Computed values

At the B3LYP-D4/C-PCM level, the intermediate in the aqueous oxidation of the Ge-Ge bond of Ge(OH)2-Ge on an edge of a ten-atom cage cut from germanium and capped with H, as on a (100) face (a cluster model of germanium) by HO2⁻ (3 further explicit waters, etchant at 1 mol/L, multistep oxidation; at this point: adduct) shows an internuclear distance of the scissile Ge–Ge bond to the leaving group of 2.464 Å.